Calculated properties

Crystal & Space group & Method & Modulus of rigidity [GPa] & Young's modulus [GPa] & Poisson's coefficient ν & Crystallographic density D$_{x}$ [g/cm3] & Bulk modulus (K) [GPa] & Elastic anisotropy index Aᵁ \\
\hline
Ta$_{2}$W$_{2}$Ru & I4/mmm, tetragonal & r²SCAN & 108 & 288 & 0.33 & 17 & 279 & 0.13 \\
ZnP$_{3}$O$_{9}$ & Cc, monoclinic & r²SCAN & 29.0 & 70.2 & 0.21 & 3.10 & 39.3 & 0.45 \\